Computed values

r2SCAN predicts that PtAg14Au (Amm2) has an avg. Bader charge (Pt) of -0.45 e, an avg. Bader charge (Ag) of 0.05 e and an avg. Bader charge (Au) of -0.28 e. r2SCAN gives Al3Pd2Gd (P6/mmm) a B_0 of 121 GPa. r2SCAN predicts that Ni9Fe2Cr (P4/mmm) has a chromium 3d occupation number per atom of 5.2, an occupied Cr 3d band center relative to the Fermi level of -1.88 eV, an iron 3d occupation number per atom of 6.6, an occupied Fe 3d band center relative to the Fermi level of -3.77 eV, a nickel 3d occupation number per atom of 8.8 and an occupied Ni 3d band center relative to the Fermi level of -2.39 eV. r²SCAN+rVV10 predicts that CsK2CeI8 (P2/m) has a Ce spin moment magnitude (with SOC) of 0.33 μ_B and a net spin moment with SOC of 0.24 μB per formula unit. r²SCAN+U predicts that CrCa2SbO6 (P21/m) has an electron effective mass m_n* (density of states) of 1.1 m0, an electron effective density of states (Nc) at 300 K of 3e+19 per cm³, an energy difference from the first conduction band to the next with the same spin of 0.79 eV, a m_h of 8.0 m0, a density of states effective mass of holes of 6.7 m0 and an effective density of states in the valence band at 300 K of 4.4e+20 per cm³. r²SCAN+rVV10 predicts that CdBi2 (Pnnm) has a resistivity × MFP, worst axis of 22.2 ×10⁻¹⁶ Ω m². r2SCAN predicts that Y10Sn3As3 (P-62m) has a rigidity modulus of 46.3 GPa, an E-modulus of 114 GPa, a ν of 0.23, a density of 5.79 g/cm^3, a bulk modulus of 70.0 GPa and a universal anisotropy index A^U of 0.05. r²SCAN+U gives NaNiHP2O7 (P-1) a formation energy of -2.16 eV/atom. r²SCAN+rVV10 predicts that TlCsGeO2Se (P-1) has an EFG V_zz (Cs) of 2.36 ×10²¹ V/m², an asymmetry parameter of the electric field gradient at Cs of 0.35, a magnitude of e²qQ/h at the Cs site of 0.196 MHz, a position of the highest-frequency peak in the cesium NQR spectrum of 0.041 MHz, an EFG V_zz (Tl) of -15.3 ×10²¹ V/m² and an asymmetry parameter of the electric field gradient at Tl of 0.84. r2SCAN predicts that SrCaZn2Ge2 (P-3m1) has a DOS at E_F of 0.11 per eV per atom. r2SCAN gives AlZn5 (Amm2) a DOS at E_F of 0.26 per eV per atom. r2SCAN predicts that Sn4In3Ba2 (Cmce) has an EFG V_zz (Ba) of -1.36 ×10²¹ V/m², an asymmetry parameter of the electric field gradient at Ba of 0.89, a magnitude of e²qQ/h at the Ba site of 7.76 MHz and a position of the highest-frequency peak in the barium NQR spectrum of 4.36 MHz.